r2SCAN meta-GGA predicts that SnZr₃O₈ (P-43m) has an energy of formation of -3.23 eV per atom. r2SCAN+U gives V₂TaO₆ (P4₂/mnm) a density of 6.58 g/cm³ and an energy above competing phases of 8 meV/atom. r2SCAN+rVV10 gives SbAsSe2S (P21/c) a density of 4.79 g/cm³, an energy above competing phases of 24 meV/atom and a cohesive energy of 3.07 eV/atom. r2SCAN meta-GGA gives ZrLaN₂ (Fd-3m) a net moment of 0.00 μB per atom. HSE06 hybrid DFT predicts that Ge₂ON₂ (Imm2) has a calculated least direct gap of 4.54 eV, a density of 4.52 g/cm³ and an energy above competing phases of 28 meV/atom. HSE06 hybrid DFT predicts that B17O21N3 (C2) has a calculated band gap of 6.68 eV. r2SCAN meta-GGA gives Pd19Pt2Au6O30 (C2/m) a volume of 12.9 Å³ per atom. HSE06 hybrid DFT gives Al₂Si₂O₇ (Pmn2₁) a volume of 15.2 Å³ per atom. HSE06 hybrid DFT predicts that SnGeTe₂ (Cm) has a calculated least direct gap of 0.78 eV. r2SCAN meta-GGA gives the (001) Ni₃Ge₄ surface (C2/m) (spin polarisation off) a surface energy of 1.27 J/m². Boltzmann transport at a constant relaxation time (r2SCAN's bands fitted to HSE06's, with spin-orbit coupling) predicts that hexagonal tungsten silicide (P6₂22) has a peak power factor with electrons at 600 K for 10 fs of 66.3 μW/(cm K²), a peak power factor with electrons at 600 K for 10 fs along the best axis of 72.4 μW/(cm K²), a peak power factor with holes at 600 K for 10 fs of 31.0 μW/(cm K²), a peak power factor with holes at 600 K for 10 fs along the best axis of 70.6 μW/(cm K²), a Seebeck coefficient without doping at 600 K of -31 μV/K and a conductivity mass with 10²⁰ electrons per cm³ at 600 K of 0.51 mₑ. r2SCAN meta-GGA gives KNbO2F2 (Ama2) an energy of formation of -3.11 eV per atom. fully quasi-harmonic phonons in HSE06 (with r2SCAN's k-mesh correction) gives Mg4B6O12Te (I-43m) a mean linear thermal expansion at 300 K in the full quasi-harmonic approximation by HSE06 of 2.6 10⁻⁶/K. r2SCAN meta-GGA gives CsSbO3 (Fd-3m) a volume of 16.0 Å³ per atom. PBEsol, with the gap widened to HSE06's gives AlAuZn₂Se₄ (I-42m) (carriers: electrons) an electronic permittivity with the gap widened to HSE06's of 7.0 and a static permittivity with the gap widened to HSE06's of 10.8. HSE06 hybrid DFT predicts that baddeleyite-type titanium(IV) oxide (P2₁/c) has a static permittivity of 24.6. In the lab, TiO2 (phase not stated) shows a static permittivity of 85 (ceramic, 298 K).